DFT-r2SCAN run on SrCuO2 (space group Cmcm) finished: D(E) averaged from about 0.2 eV below to about 0.2 eV above EF = 0.166 states/eV per atom
rev-vdW-DF2 run on CdSiSe2 (space group P-6m2) finished: enthalpy of formation = -0.10 eV/atom
DFT-PBE run on In2Ge2O7 (space group Fd-3m), +1% biaxial strain in the (110) plane, other dimensions held finished: calculated direct band gap = 0.966 eV; vs experiment: unstrained In2Ge2O7 (C2/m): band gap = 4.43 eV
DFT-PBE run on ordered Sn₀.₅Ge₀.₂₅Si₀.₂₅ (space group #156), at 4.5 GPa finished: unit-cell parameter a = 4.220 Å, c-axis lattice parameter = 6.961 Å, calculated density = 5.229 g/cm3, mean NN distance = 2.585 Å
PET-OMAD-S (machine-learned potential) run on LiPb₂C₄ (space group #38) finished: minimum optical phonon frequency ω_min at the Γ point (imaginary modes negative) = -79.32 1/cm
SevenNet-l3i5 (machine-learned potential) run on BaSrZrPbO₆ (space group #216) (remark: without LO-TO splitting) finished: ω_max(Γ) = 748 1/cm
DFT (LDA) run on TiS₂ (space group #164), +3% biaxial strain in the (0001) plane (remark: doubtful) finished: D(E) averaged from about 0.2 eV below to about 0.2 eV above EF = 0.172 states/eV per atom
DFT-PBE run on ordered Hf₀.₂₅Zr₀.₇₅O₂ (space group #121), -3.6% biaxial strain in the (001) plane finished: V/N = 10.9 A^3/atom
r2SCAN+rVV10 run on BeAu₂SiC₂ (space group #187) finished: V/N = 13.4 A^3/atom
SevenNet-0 (machine-learned potential) run on CoNiCu₂ (space group #44) finished: minimum optical phonon frequency ω_min at the Γ point (imaginary modes negative) = 109.4 1/cm
DFT-PBEsol run on Ba₃SrNb₂O₉ (space group #164), -2% uniaxial strain along [0001] finished: total energy per atom referenced to zero strain = 1.496 meV atom⁻¹, axial stress under uniaxial loading (tensile positive) = -1.405 GPa
optB88-vdW run on WVSeTe₃ (space group #156) (remark: doubtful: it includes the strain energy of another functional's geometry) finished: enthalpy of formation = -0.24 eV/atom
DFT-PBE run on La2Co3Si2 (space group P21/c) finished: largest on-site spin moment = 0.280 Bohr magnetons
DFT-r2SCAN run on ordered NiGe₀.₁₂₅Si₀.₈₇₅ (space group #8) finished: D(E) averaged from about 0.4 eV below to about 0.4 eV above EF = 0.260 states/eV per atom
SevenNet-0 (machine-learned potential) run on ordered ZnS₀.₂₅Se₀.₂₅Te₀.₅ (space group #6) finished: Hill shear modulus = 13.62 GPa, aggregate Young's modulus Y (VRH) = 37.42 GPa, Hill-averaged Poisson ratio = 0.373, isotropic aggregate VP = 3.641 km s⁻¹, S-wave velocity of the polycrystalline material = 1.638 km s⁻¹, Debye temperature derived from elastic moduli = 186.5 K
DFT (LDA) run on Sc₃GaO₆ (space group #146), at 8 GPa finished: V/N = 10.4 A^3/atom
DFT-PBEsol run on Cd₂ZnS₃ (space group #5), -1% biaxial strain in the (001) plane finished: conduction-band effective mass = 0.13 m_e
DFT (LDA) run on MgCNi₃ (space group #221) finished: D(E) averaged from about 0.2 eV below to about 0.2 eV above EF = 0.837 states/eV per atom
HSE06@PBE run on ordered Mg₀.₈Cd₀.₂O (space group #71), at 8 GPa finished: calculated band-gap energy = 4.12 eV
r2SCAN+rVV10 run on La₂Ta₂O₉ (space group #12) (remark: doubtful) finished: D(E) averaged from about 0.4 eV below to about 0.4 eV above EF = 0.103 states/eV per atom
PET-OMat-S (machine-learned potential) run on CdZn₂S₃ (space group #156), -1.6% biaxial strain in the (0001) plane finished: total energy per atom referenced to zero strain = 4.127 meV atom⁻¹, average in-plane stress (σxx + σyy)/2 (tensile > 0) = -1.935 GPa
revTPSS run on Fe₂Pt₂Ni (space group #107) finished: calculated band-gap energy = 0.00 eV
LAK run on ordered Ta₀.₃₇₅Nb₀.₆₂₅N (space group #44) finished: D(E) averaged from about 0.4 eV below to about 0.4 eV above EF = 0.154 states/eV per atom
CHGNet 0.3.0+D3(BJ) (machine-learned potential) run on MgSn₅O₆ (space group #99), +0.75% biaxial strain in the (001) plane finished: total energy per atom referenced to zero strain = 0.585 meV atom⁻¹, average in-plane stress (σxx + σyy)/2 (tensile > 0) = 0.812 GPa